DFT results

Mg2NiAg(110) slab (Fm-3m), 8.9 Å film by EAM (force field) => surface energy 0.50 J/m²
Ga8Sn(101) slab (I4/mmm), 8.0 Å film by HSE (remark: doubtful: it includes the strain energy of another functional's geometry) => surface energy 0.38 J/m²
HfFe4Ge2 (P4_2/mnm) by SevenNet-l3i5 (machine-learned potential) => energy of formation -0.31 eV per atom
ZrCoGe (Pnma) by r2SCAN+rVV10 => volume 15.2 Å³ per atom
Hf2Zr5TaON7 (P1), far pair by r²SCAN => lattice constant a 6.274 Å, lattice constant b 6.332 Å, lattice constant c 9.974 Å, shortest distance between the two O atoms 4.176 Å
CaMo6Te6 (P-6), neutral Te vacancy (VTe) (site 2 of 2), 26-atom cell, from the pure elements by HSE (remark: doubtful: it includes the strain energy of another functional's geometry) => defect formation energy 2.66 eV
GeSi3C3Sn (P3m1), neutral antisite Si on the Ge sublattice (SiGe) (site 1 of 2), 48-atom cell by r2SCAN+SOC => density of states within about 0.4 eV of the Fermi level 0.115 states/eV per atom
Ca2MnO4, (010) film, about 14 Å thick (on the ordered crystal's own axes) by r²SCAN => net moment 0.43 μB per atom
VTe2H (R3m), sheet, 2 layers by TASK => electron affinity 3.75 eV
ZrHgS2 (R-3m) by HSE12s => theoretical smallest direct gap 0.713 eV
YInGeS4 (P2_1), substitutional Sc impurity at the Y site (ScY), 1 in 4 by HSE => theoretical widest gap near the Fermi level 2.321 eV, theoretical gap between filled and empty levels 2.321 eV
Pb3Se2Te(11-20) slab (P-3m1), 4.4 Å film by r2SCAN+rVV10 => theoretical band gap 1.73 eV
Ti2In5, (100) film, about 10 Å thick, with Ga for the outermost In by HSE12s => theoretical band gap 0.00 eV
MoNiCu (P-6m2) by GGA-PBEsol => elastic Debye temperature 482.4 K
AgIn8 (I4/mmm), (100) surface, 4.9 Å film by r²SCAN => mean distance to the nearest neighbour 3.111 Å, distance between the film's outermost nuclei 3.265 Å, shortest distance between two atoms 3.056 Å
CaIrGaAl(11-20) slab (R3m), 17.1 Å film by r²SCAN => surface energy 1.35 J/m²